Computed values

Compound & Space group & Case & Theory & Remark & Result \\
\hline
Au2Ag3 & No. 12 & - & r²SCAN+SOC & - & density of states within about 0.2 eV of the Fermi level 0.254 states/eV per atom \\
NbRu5 (100) & No. 65 & 5.7 Å film & DFT (r2SCAN) & - & density of states within about 0.2 eV of the Fermi level 1.526 states/eV per atom \\
Ru3NiAl6 (010) & No. 38 & 4.3 Å film & hybrid DFT (HSE06) & doubtful & density of states within about 0.2 eV of the Fermi level 0.470 states/eV per atom \\
Sc5ZrIn4 (110) & No. 123 & 4.6 Å film & DFT-PBEsol & - & density of states within about 0.2 eV of the Fermi level 1.221 states/eV per atom \\
MgYAu2Zn2 & P-3m1 & - & DFT (LDA) & - & density of states within about 0.2 eV of the Fermi level 0.471 states/eV per atom \\
YCu2Ga2 & No. 129 & - & DFT (LDA) & - & density of states within about 0.2 eV of the Fermi level 0.462 states/eV per atom \\
Y4CS3 (100) & No. 139 & 10.8 Å film & hybrid DFT (HSE06) & - & density of states within about 0.2 eV of the Fermi level 0.251 states/eV per atom \\
Ba4TeI4 & C2/m & (010) surface, 4.9 Å film & DFT (r2SCAN) & - & density of states within about 0.2 eV of the Fermi level 0.507 states/eV per atom \\
CrIr4 & I4/m & (001) surface, 9.4 Å film & MS1 & - & density of states within about 0.2 eV of the Fermi level 0.990 states/eV per atom; spin polarisation near the Fermi level 10.80 %; largest spin moment on one atom 3.323 μB \\
Sc3Pd2Al3Si (10-10) & No. 189 & 12.2 Å film & BLYP & - & density of states within about 0.2 eV of the Fermi level 0.570 states/eV per atom \\
Au4Cu4Sn & I4/m & (001) surface, 6.5 Å film & DFT-PBEsol & doubtful & density of states within about 0.2 eV of the Fermi level 0.422 states/eV per atom \\
Pt2NiCuAl6 & No. 156 & - & HSE03 & - & density of states within about 0.2 eV of the Fermi level 0.173 states/eV per atom \\
Sc4FeZn3 & No. 123 & - & hybrid DFT (HSE06) & - & density of states within about 0.2 eV of the Fermi level 0.506 states/eV per atom \\
Hf6Si2P & P-62m & (10-10) surface, 12.4 Å film & SOGGA & - & density of states within about 0.2 eV of the Fermi level 0.721 states/eV per atom \\
BaPdCuGa2 & P4/nmm & (110) surface, 10.9 Å film & DFT-PBEsol & - & density of states within about 0.2 eV of the Fermi level 0.552 states/eV per atom \\
Nb2WMo8 & C2/m & (001) surface, 13.6 Å film & rev-vdW-DF2 & - & density of states within about 0.2 eV of the Fermi level 0.805 states/eV per atom \\
Ir4InSe8 (001) & No. 216 & 5.3 Å film & DFT (r2SCAN) & - & density of states within about 0.2 eV of the Fermi level 0.602 states/eV per atom \\
Rh8Cu & I4/mmm & (110) surface, 11.3 Å film & BEEF-vdW & - & density of states within about 0.2 eV of the Fermi level 1.732 states/eV per atom \\
RhNiZn2 (110) & No. 225 & 6.2 Å film & DFT-PBEsol & - & density of states within about 0.2 eV of the Fermi level 0.638 states/eV per atom \\
SrCo2Ga2 & - & (100) film, about 10 Å thick & DFT-PBEsol & - & density of states within about 0.2 eV of the Fermi level 0.746 states/eV per atom; spin polarisation near the Fermi level -27.87 %; largest spin moment on one atom 1.115 μB \\
half-Heusler CaAuBi (110) & - & 19.4 Å film & DFT-PBEsol & - & density of states within about 0.2 eV of the Fermi level 0.181 states/eV per atom \\
ZrAg2In (110) & No. 225 & 4.7 Å film & HISS & - & density of states within about 0.2 eV of the Fermi level 0.598 states/eV per atom \\
YGa3 (111) & No. 221 & 14.6 Å film & DFT (LDA) & - & density of states within about 0.2 eV of the Fermi level 0.374 states/eV per atom \\
Mo2Cr & No. 164 & - & hybrid DFT (HSE06) & - & density of states within about 0.2 eV of the Fermi level 0.461 states/eV per atom; mean Fermi velocity 8.242 10⁵ m/s \\